Ga2Pd3Ca [P6/mmm, #191] by r²SCAN → net spin moment 0.00 μ_B/atom
FeSe [P4/nmm] by r²SCAN → net spin moment 0.00 μ_B/atom
CrP4 [C2/c, #15] by GGA-PBEsol → net spin moment 0.00 μ_B/atom
AuBaH [P4/nmm, #129] by r²SCAN+rVV10 → net spin moment 0.00 μ_B/atom
Zn2KAs2 [I4/mmm, #139] by GGA-PBEsol → net spin moment 0.00 μ_B/atom
Rh2HfCa [Fm-3m, #225] by r²SCAN → net spin moment 0.00 μ_B/atom
Co2CuGa2Ge [Cmmm] by r²SCAN → net spin moment 0.00 μ_B/atom
CsBr2Cl [P4/nmm, #129] by r²SCAN+rVV10 → net spin moment 0.00 μ_B/atom
ZrRhGa [P-62m] by r²SCAN+rVV10 → net spin moment 0.00 μ_B/atom
BaAg2GeSi [I4mm] by r²SCAN → net spin moment 0.00 μ_B/atom
SrPt3Sb [I4mm] by r²SCAN → net spin moment 0.00 μ_B/atom
KCuIn2S4 [I-4] by r²SCAN → net spin moment 0.00 μ_B/atom
PbSrRaF6 [Imm2, #44] by HSE06 → net spin moment 0.00 μ_B/atom
ordered In0.5Al0.5F2 [I4/mcm, #140] by r²SCAN → net spin moment 0.00 μ_B/atom
beta-PbO2 [P42/mnm] by rev-vdW-DF2 → net spin moment 0.00 μ_B/atom
Cd2SrGe2 [I4/mmm, #139] by r²SCAN+rVV10 → net spin moment 0.00 μ_B/atom
Pd2BaAsP [I4/mmm, #139] by r²SCAN → net spin moment 0.00 μ_B/atom
AcTaO4 [Cmc21] by r²SCAN → net spin moment 0.00 μ_B/atom
KBi [Imma] by vdW-DF-cx → net spin moment 0.00 μ_B/atom
Al3CoTi2 [P4/mmm, #123] by r²SCAN → net spin moment 0.00 μ_B/atom
HfLi2P2 [P-3m1, #164] by r²SCAN → net spin moment 0.00 μ_B/atom
Cr2Li3Na3F12 [Ia-3d, #230] by r²SCAN+U (remark: the magnetic order is undecided) → net spin moment 0.30 μ_B/atom
NiMoP8 [P-31c, #163] by GGA-PBEsol → net spin moment 0.00 μ_B/atom
BiI3 [P-31m, #162] by r²SCAN+rVV10 → net spin moment 0.00 μ_B/atom
CsCl-type CsAu [Pm-3m] by HSE06 → net spin moment 0.00 μ_B/atom
Sr(SCN)2 [C2/m] by r²SCAN → net spin moment 0.00 μ_B/atom
CrLaF6 [R-3, #148] by r²SCAN (remark: the magnetic order is undecided) → net spin moment 0.38 μ_B/atom
PbGe2Se3 [Cmc2_1, #36] by r²SCAN+rVV10 → net spin moment 0.00 μ_B/atom
Cu2PtBr6 [R-3] by r²SCAN+rVV10 → net spin moment 0.00 μ_B/atom
AgNa2KBr4 [I-4m2, #119] by r²SCAN+rVV10 → net spin moment 0.00 μ_B/atom
Zn2Ca3As2H4 [R-3m, #166] by r²SCAN → net spin moment 0.00 μ_B/atom
2H-SnS2 [P-3m1, #164] by r²SCAN+rVV10 → net spin moment 0.00 μ_B/atom